At the r2SCAN+rVV10 level, Co (0001) on a Li3PO4 (110) substrate (remark: this method failed a lab check: a work of adhesion's change between two substrates) shows a work of separation of 0.650 J/m², a work of adhesion (at most twice the metal's surface energy) of 0.651 J/m² and a contact angle of 138 degrees.
At the r2SCAN+rVV10 level, I-4 ZnIn2Se4(100) on P-4m2 AlInP2(100) [zincblende (110)] shows a work of separation of 0.705 J/m², a shortest distance across of 2.37 Å and an interface dipole of 0.595 eV.
According to r2SCAN+rVV10, Pd2Si (11-21) (P-62m)/Ti5Te4 (110) (I4/m) has a work of separation of 1.34 J/m², a shortest distance across of 2.50 Å and a contact potential of 1.31 eV.
At the r2SCAN+rVV10 level, V (110) (Im-3m)/Cr3C2 (001) (Pnma) shows a work of separation of 5.86 J/m², a shortest distance across of 2.11 Å and a contact potential of 0.188 eV.
At the r2SCAN+rVV10 level, Ta (110) (Im-3m)/Ru (0001) (P63/mmc), coincidence cell 2 shows a work of separation of 5.84 J/m², a shortest distance across of 2.49 Å and a contact potential of -0.163 eV.
According to r2SCAN+rVV10, P4/nmm TaMoN(001) on Fm-3m Cu(111) has a work of separation of 2.06 J/m², a shortest distance across of 2.24 Å and a contact potential of -2.26 eV.
At the r2SCAN+rVV10 level, CoPt (101) (P4/mmm)/HfB2 (0001) (P6/mmm) shows a work of separation of 5.29 J/m², a shortest distance across of 2.57 Å and a contact potential of 0.215 eV.
According to r2SCAN+rVV10, Pt2B (0001) (P63/mmc)/Al2O3 (01-12) (R-3c) (remark: this method failed a lab check: work of separation) has a work of separation of 1.46 J/m².
At the r2SCAN+rVV10 level, BiInO3 (010) (Pna21)/LaInO3 (001) (Pnma) shows a work of separation of 2.61 J/m², a shortest distance across of 2.13 Å and an interface dipole of 0.652 eV.
According to r2SCAN+rVV10, LiH (100) (Fm-3m)/WSe2 (0001) (P63/mmc) has a work of separation of 0.316 J/m², a shortest distance across of 2.94 Å and an interface dipole of -0.156 eV.
According to r2SCAN+rVV10, SrCaSi (001) (Pnma)/HfO2 (010) (Pbca) has a work of separation of 1.38 J/m², a shortest distance across of 2.25 Å and an interface dipole of -1.71 eV.
According to r2SCAN+rVV10, NbIr (100) (P4/mmm)/InSe (0001) (P-6m2) (remark: this method failed a lab check: work of separation) has a work of separation of 1.86 J/m².
At the r2SCAN+rVV10 level, Rb2ZnCl4 (001) (Pnma)/CuGaSe2 (110) (I-42d) shows a work of separation of 0.259 J/m², a shortest distance across of 2.44 Å and an interface dipole of -0.950 eV.
At the r2SCAN+rVV10 level, NaHF2 (01-12) (R-3m)/MgS (100) (Fm-3m) shows a work of separation of 0.481 J/m², a shortest distance across of 2.01 Å and an interface dipole of -1.83 eV.
At the r2SCAN+rVV10 level, Ta (110) on a rutile-structured TiO2 (100) substrate (remark: this method failed a lab check: a work of adhesion's change between two substrates) shows a work of separation of 2.41 J/m², a work of adhesion (at most twice the metal's surface energy) of 2.41 J/m² and a contact angle of 99.0 degrees.
At the r2SCAN+rVV10 level, GaAs (110) (F-43m)/AgCl (100) (Fm-3m) shows a work of separation of 0.791 J/m², a shortest distance across of 2.37 Å and an interface dipole of 0.535 eV.